## Cl-terminated Si(100)-(2×1), one Cl per dimer atom, etch step (*Si)2(*SiCl)SiCl + HCl(g) → (*Si)(*SiCl)SiCl2 + *SiH (HCl breaking the Si-Si back bond), simulation cell with a 1.18 nm² cross-section parallel to the surface
r2SCAN+rVV10 results
length of the newly formed Si-Cl bond in the product: 2.06 Å
length of the newly formed Si-H bond in the product: 1.49 Å

## amorphous SiO2 with a surface Si-CH3 density of 4.1 nm⁻², etch step (*O)2Si(CH3)2 + HCl(g) → (*O)2SiCl(CH3) + CH4(g) (HCl replacing CH3), Si site, starting coordination 2 O (1.64, 1.65 Å) + 2 C (1.84, 1.85 Å), rupture of the 1.84 Å bond, lateral cell area 1.45 nm²
r2SCAN+rVV10 results
remark: may include the release of crowding strain; one patch of a glass that a learned potential made; one site of one small amorphous model
length of the newly formed Si–Cl bond in the product: 2.06 Å